When an added F atom (bonded to 1 Si at 1.62 Å; 1.0 Å into the Si from the interface) at a regular Si-Si bond with added F (charge -1; 1.2 Å into the Si from the interface) in a stack of N-incorporated SiO$_2$ on Si(001) is calculated with HSE06 hybrid DFT (remark: one small model of the interface; atoms move off their sites), the ground-state IAO charge of F is -0.55 e.

When an added F atom (bonded to 1 Ga at 1.92 Å and 1 In at 2.24 Å with an angle of 125°; 1.6 Å into the amorphous InGaZnO4 from the interface) at an O vacancy with added 2 F (charge 0; 2.9 Å into the amorphous InGaZnO4 from the interface) in a stack of model 2 of an amorphous SiO$_2$ film on amorphous InGaZnO$_4$ is calculated with HSE06 hybrid DFT (remark: one small model of the interface; includes a wider rearrangement of the stack), the ground-state IAO charge of F is -0.54 e.